La4GeAs2 (I-42d), Cu substituting for Ge, 1 in 4 by DFT-HSE06 -> substitution energy 2.25 eV
AgGa6 (P4/mmm, No. 123), Al atom occupying a Ga lattice site (Al_Ga) (12-fold site), on 1 of 24 sublattice sites by DFT (LDA) -> substitution energy -0.13 eV
Ti10Ga6N (P-31m, No. 162), W atom occupying a Ti lattice site (W_Ti) (site 2 of 3), on 1 of 20 sublattice sites by DFT-PBEsol -> substitution energy 0.67 eV
Y2CoZn (Fm-3m, No. 225), Ni atom occupying a Co lattice site (Ni_Co), on 1 of 8 sublattice sites by r²SCAN+rVV10 -> substitution energy -0.77 eV